Within transition-state theory on ωB97M-V//PBE0-D3(BJ), the gas-phase reaction WO2F2 + H2 → WO2HF + HF (remark: not checked against measurements) is found to have a log10(k_obs/s⁻¹) under pseudo-first-order conditions, 100 Pa co-reactant, 200 °C of -11.5, a log10(k_obs/s⁻¹) under pseudo-first-order conditions, 100 Pa co-reactant, 300 °C of -8.8 and a log10(k_obs/s⁻¹) under pseudo-first-order conditions, 100 Pa co-reactant, 400 °C of -6.9.